Calculated properties

Formula & System & Theory & Remark & Result \\
\hline
amorphous In-Ga-Zn oxide (In:Ga:Zn = 10:1:1) & O atom (bonded to 3 In and 1 Zn; 3.58 Å from the defect) at interstitial H (charge -1; as a hydroxyl; nearest metals In at 2.6 Å, In at 2.7 Å, In at 2.7 Å, In at 2.8 Å and In at 2.9 Å) & r²SCAN & not checked against measurements; a learned potential made the glass; it may ionize in a larger cell; metals trap two of the electrons, and in HSE06 such forms are almost never as stable as charge +1; without the cell's charged background, about 0.2 eV higher per unit of positive charge; with the core hole its sign may differ & initial-state ΔBE(O 1s) vs. the O mean in the defect-free film -0.15 eV; initial-state chemical shift of the O 1s XPS binding energy from the same atom's defect-free value 0.09 eV \\
Cl-covered Si0.5Ge0.5(001)-2×1, strained to the lattice of Si (−2.0%) & reaction H2(g) + Cl* → H* + HCl(g) (exchange with a surface group; the two bonds swap partners) at a surface Si atom, 2.36 nm² cell & RPBE//r²SCAN+rVV10 & not checked against measurements; one random arrangement of the alloy & adsorption energy of the reactant before it reacts (negative values mean binding) 0.01 eV; ΔE_rxn from the separated reactants to the separated products 0.49 eV; E_rxn with the gaseous product still adsorbed, relative to the separated reactants 0.51 eV; E_des (product) -0.02 eV \\